First-principles data

Crystal & Symmetry & Theory & Remark & Maximum local magnetic moment [μ_B] & Js [T] & Absolute value of the spin polarization at EF [%] & Energy by which FM order is favored over the best competing order [meV per magnetic atom] \\
\hline
Hg2Ir2O7 & Fd-3m & r2SCAN+rVV10 & the magnetic order is undecided & 0.22 & 0.10 & 1 & -1 \\